Simulation summary

Task: estimate the B2GP-PLYP-D3(BJ)//ωB97X-D3(BJ) result for the reaction TiCl₃(OAc)(g) + e⁻ → TiCl₃⁻(g) + OAc(g) (remark: not checked against measurements).
Answer: thermochemical threshold energy at 0 K 2.21 eV